DFT results

| crystal | space group | theory | remark | enthalpy of mixing ΔH_mix from the P4̄3m end members ZnCd₃Te₄ and ZnCd₃Se₄ [meV per atom] |
|---|---|---|---|---|
| Cd₃ZnTe₂Se₂ | No. 35 | WC | doubtful: it includes the strain energy of another functional's geometry | 14.98 |